DFT results

r2SCAN predicts that BiAuOS (P21) has a calculated band-gap energy of 1.49 eV.

HSE06 gives KTiVBr6 (C2/c) a calculated band-gap energy of 2.20 eV.